First-principles data

crystal; symmetry; method; absolute value of the nuclear quadrupole coupling constant of ruthenium [MHz]; highest Ru NQR frequency [MHz]
ZrRu2; Fd-3m; r²SCAN; 51.8; 15.6